When NO* + * → N* + O* on Ru(10-15), with * a surface site is calculated with r²SCAN+rVV10//rev-vdW-DF2 (remark: not checked against measurements), the reaction energy (each species adsorbed separately) is -2.20 eV.